DFT results

crystal & case & functional & remark & result \\
\hline
densified SiO$_2$ glass & one CO2 molecule & r2SCAN on r2SCAN+rVV10 geometries & not checked against measurements; the glass is a bond-switching model & solution energy at the most stable site (relative to the free gas, negative if bound, median of 5 cells) 0.17 eV \\
amorphous SiOCN with 11% H (modelled as Si40O40N18C10H14) & one Kr atom & r2SCAN+rVV10 & not checked against measurements; the glass is a bond-switching model & solution energy at the most stable site (relative to the free gas, negative if bound, median of 5 cells) -0.33 eV; solution energy E$_{sol}$ including ZPE at the lowest-energy site (vs. the free gas, negative = bound, median of 5 cells) -0.32 eV \\
hydrogenated amorphous SiCN with 21 atomic percent hydrogen (simulated as Si$_{46}$N$_{32}$C$_{26}$H$_{28}$) & one HCl molecule & rev-vdW-DF2 on r2SCAN+rVV10 geometries & not checked against measurements; the glass is a bond-switching model; for the intact gas, which may also react with the glass; in some cells counted from a lower form of the glass & solution energy at the most stable site (relative to the free gas, negative if bound, median of 5 cells) -0.57 eV \\
organosilica glass (SiCOH) with Si:CH3 = 3:2 (model composition Si$_{27}$C$_{18}$O$_{45}$H$_{54}$) & one H2 molecule & rev-vdW-DF2 on r2SCAN+rVV10 geometries & not checked against measurements; the glass is a bond-switching model & solution energy at the most stable site (relative to the free gas, negative if bound, median of 5 cells) -0.12 eV \\